DFT results

VFeRuAl (space group F-43m), temperature: 300 | Boltzmann equation in PET-MAD, on a structure that the potential relaxed and DFT didn't (remark: without scattering by electrons) | MLIP-BTE κ_l ∥ b at 300 K: 33.75 W/m·K | lattice thermal conductivity κ_L in the c direction at 300 K from the phonon BTE with a machine learning interatomic potential: 33.75 W/m·K